Calculated properties

bixbyite In2O3, indium-site cadmium, charge 0, spin 1/2, on the In site with 6 O at a mean 2.19 Å, about C2 symmetry, nucleus: In with 6 O at 2.13 to 2.24 Å, 2.24 Å from the atom with the most spin, mean of 2 alike by DD-PBE0 on HSE06 geometries (remark: the sign means little, as η is near 1) -> indium-115 quadrupole coupling constant eQV_zz/h 98.9 MHz